Q: What does DFT-r2SCAN give for MoB6O12 [#148]?
A: The theoretical band gap is 3.00 eV.